When gaseous SiMe3(CF3) (name: trimethyl(trifluoromethyl)silane) is calculated with binary-encounter-Bethe (BEB) theory on Hartree-Fock orbitals with an ωB97M-V threshold (remark: not checked against measurements), the electron-impact total ionization cross section (TICS) at 12 eV is 0.187 Å², the electron-impact total ionization cross section (TICS) at 15 eV is 0.982 Å², the electron-impact total ionization cross section (TICS) at 20 eV is 3.77 Å², the electron-impact total ionization cross section (TICS) at 30 eV is 8.84 Å², the electron-impact total ionization cross section (TICS) at 50 eV is 13.7 Å² and the electron-impact total ionization cross section (TICS) at 70 eV is 15.1 Å².
When S-segregated Cu(111)/3C-SiC(1̄1̄1̄) coincidence interface, C-terminated (most open Cu site, solute density 1/0.72 nm⁻², coincidence cell 13:9, twist 13.9°, ε(SiC) = -1.4%, -1.4%) is calculated with r2SCAN meta-GGA (remark: not checked against measurements; an idealized interface, with no sites tried inside the SiC), the impurity segregation energy with respect to the substitutional position in bulk Cu (negative = attractive) is 0.01 eV.
We ran RPBE on adsorbed OH on bare W(110) (undissociated, 0.88 molecules/nm²) (remark: the same calculation in r2SCAN+rVV10 missed its lab check) and found that its E_ads (negative for stable adsorption) is -3.75 eV.
We ran r2SCAN meta-GGA on a boron interstitial (Bᵢ) in quartz (SiO₂) in P3₂21 (charge +3, C2 symmetry, atom: the defect's B, with 4 O as neighbours) and found that its largest wavenumber from the one-atom partial Hessian (rest of the lattice frozen) is 920 cm-1, its Einstein-oscillator wavenumber ν̃_E for one atom vibrating along its second-stiffest axis in an otherwise rigid lattice is 730 cm-1 and its lowest vibrational wavenumber from the single-atom partial Hessian (all other atoms frozen) is 708 cm-1.